Calculated properties

Task: estimate the r²SCAN result for Pb substituting for Zn in chalcopyrite ZnGeP2 [I-42d] (1 in 8).
Answer: substitution energy E_sub 3.04 eV

Q: What does PET-OMAD-S (machine-learned potential) give for a (10-11) slab of CaTiO3 [R-3] (t_film = 4.4 Å)?
A: The specific surface energy is 0.94 J m⁻².

Task: estimate the N12 result for a (101) film of Ca5Ag4Zn (about 7 Å thick ({510} on the underlying cubic axes)).
Answer: density of states within about 0.2 eV of the Fermi energy 0.651 states/eV per atom

Q: What does MGGAC give for a (001) film of WPd4 (thickness ≈ 8 Å, Pt substituted for the outermost Pd)?
A: The density of states within about 0.2 eV of the Fermi energy is 0.825 states/eV per atom.